{"formula": "a-InGaZnO4 obtained at a quenching rate of 270 K ps⁻¹", "case": "Zn atom (bonded to 3 O; to 4 O without the defect; 2.53 Å from the defect) at an O vacancy (charge 0; the missing O was bonded to 1 In, 1 Ga and 2 Zn; nearest metals Ga at 1.5 Å, In at 1.9 Å, Zn at 2.2 Å, Zn at 2.5 Å and In at 3.5 Å)", "xc": "LAK on r2SCAN geometries", "remark": "such values missed their lab check; a learned potential made the glass", "⁶⁷Zn quadrupolar coupling constant C_Q [MHz]": 51.0}